Calculated properties

Compound; System; Theory; Remark; NQCC C_Q for Ga-71 [MHz]
amorphous phase of InGaZnO₄ (3 K/ps quench); "Ga atom (bonded to 4 O; 3.54 Å from the defect) at interstitial H (charge -1; as a hydroxyl; nearest metals Ga at 2.4 Å, Ga at 2.5 Å, Zn at 2.5 Å, Ga at 2.6 Å and In at 2.7 Å)"; LAK on r2SCAN geometries; "such values missed their lab check; a learned potential made the glass; metals trap two of the electrons, and in HSE06 such forms are almost never as stable as charge +1; includes a lasting rearrangement of the glass; the sign means little, as η is near 1"; 10.1